When the reaction O-Hf(NMe2)3* → O-Hf(NMe2)(NMeCH2)* + HNMe2 (hydrogen transfer between ligands; following O-H* + Hf(NMe2)4 → O-Hf(NMe2)3* + HNMe2; the grafted Hf is bonded to two O of the surface) on hydroxylated monoclinic-phase HfO2 (-111), OH site density 2.3 per nm² terminal plus 2.3 per nm² bridging (lateral cell area of 1.31 nm²) is calculated with ωB97M-V//r²SCAN+rVV10 (remark: not checked against measurements), the forward activation energy is 1.80 eV, the barrier for the back reaction of the adsorbed products is 0.73 eV and the effective energy barrier including the desorption step (largest climb from any state to any later state) is 2.40 eV.
We ran one-shot HSE06 on r²SCAN+rVV10 orbitals and geometries on an unsupported 6-cation-layer Hf0.5Zr0.5O2 (100) slab cleaved from the monoclinic P21/c phase (ordering: alternating Hf/Zr planes, biaxial strain: +3%, adsorbates: none) (remark: not checked against measurements; the k-mesh can miss a band edge) and found that its two-surface average ionization energy (IE) is 8.31 eV, its E_ea averaged over the two sides is 3.24 eV and its computed bandgap (counting any surface states) is 5.07 eV.
When a niobium atom occupying a germanium lattice site (Nb_Ge) in zinc-blende GeSi is calculated with DD-RSH-CAM (remark: less sure for a partly filled d or f shell; a charge may not be stable), the ε(0/+1) − E_v is 0.18 eV, the E_c − ε(0/+1) is 0.83 eV, the ε(-1/0) − E_v is 0.33 eV and the E_c − ε(-1/0) is 0.68 eV.
When H_i defect in amorphous Ga-Zn oxide, cation ratio Ga:Zn = 5:1 (model 5 (174 atoms/cell)) is calculated with HSE06 (relaxed in HSE06) + transition-state theory with r²SCAN prefactors (remark: a learned potential made the glass; the activation energy is too high, to judge by measurements), the base-10 logarithm of the defect diffusivity in cm²/s at 100 °C, Fermi energy at the conduction band edge, with trapping at charge -1 is -17.6, the base-10 logarithm of the defect diffusivity in cm²/s at 200 °C, Fermi energy at the conduction band edge, with trapping at charge -1 is -14.3, the base-10 logarithm of the defect diffusivity in cm²/s at 300 °C, Fermi energy at the conduction band edge, with trapping at charge -1 is -12.1 and the base-10 logarithm of the defect diffusivity in cm²/s at 400 °C, Fermi energy at the conduction band edge, with trapping at charge -1 is -10.6.
We ran r2SCAN meta-GGA on an O atom (bonded to 2 In, 1 Ga and 1 Zn; 3.62 Å from the defect) at interstitial H (charge +1; as a hydroxyl; nearest metals In at 2.6 Å, In at 2.7 Å, Zn at 3.0 Å, Zn at 3.6 Å and Zn at 3.8 Å) in low-density amorphous structure of InGaZnO4 at 4.75 grams per cubic centimetre (remark: not checked against measurements; a learned potential made the glass; without the cell's charged background, about 0.2 eV higher per unit of positive charge; with the core hole its sign may differ) and found that its O 1s BE shift (initial state only) vs. mean O BE of the defect-free film is 0.48 eV and its initial-state chemical shift of the O 1s XPS binding energy from the same atom's defect-free value is 0.29 eV.
When Ca_Ag at the (111) intrinsic stacking fault in Ag (Fm-3m) is calculated with r²SCAN (VASP), the ΔV_rel at a site remote from the fault plane is 10.9 Å³.
When an adatom of H on free-standing monolayer WS2 (2H) under 2% biaxial compression is calculated with dielectric-dependent range-separated hybrid r²SCAN, the stable charge state at midgap Fermi level is 0.00 e, the q_max (stable charge states) is 1 e and the most negative stable charge state is -1 e.
We ran r2SCAN meta-GGA on B substituting for Si at the (131) twin boundary in C54 TiSi2 (substituting for Si 1.1 Å from the boundary plane, one solute atom per 0.73 nm², with a the shortest axis and c the longest) (remark: not checked against measurements) and found that its solute segregation energy, referenced to a substitutional site in bulk TiSi2 (negative values favour segregation) is -0.65 eV.